Simulation summary

Compound & Space group & Functional & Remark & Formation energy [eV/atom] & observed \\
\hline
Cs3AgAuCl2Br3 & I4mm & r2SCAN+D4 & - & -1.44 & - \\
Al6 Ti2 Y1 & P6/mmm, no. 191 & DFT-LDA & - & -0.33 & - \\
Ge1 Pd6 Si2 & P-6, no. 174 & HSE06 hybrid DFT & doubtful: it includes the strain energy of another functional's geometry & -0.84 & - \\
KLiPtF6 & P312 & r2SCAN+SOC & - & -2.36 & - \\
Bi2ScO4F & C2/m & BEEF-vdW & - & -2.18 & - \\
Be1 F2 & I-42d, no. 122 & r2SCAN meta-GGA & - & -3.50 & Be1 F2 (phase not stated): formation enthalpy -1026.8 kJ/mol (298 K) \\
Ag2 Ni3 Y1 & P6/mmm, no. 191 & BEEF-vdW & - & -0.07 & - \\
Ag1 Cu1 V3 & I4mm, no. 107 & PET-OMat-S (machine-learned potential) & - & 0.11 & - \\
Cd1 Pb3 S2 Se2 & R-3m, no. 166 & MACE-MPA-0 (machine-learned potential) & - & -0.53 & - \\
Ge6 S3 Sn1 Te4 & Cm, no. 8 & PET-MAD-S 1.6 (machine-learned potential) & doubtful: it relaxed to a cell whose proportions differ from the given one's by over 8% & -0.12 & - \\
Al2 C1 N1 O1 Sc1 & R-3m, no. 166 & HSE06 hybrid DFT & - & -1.74 & - \\
Mg1 Ni1 P1 & P-6m2, no. 187 & DFT (PBEsol) & - & -0.61 & - \\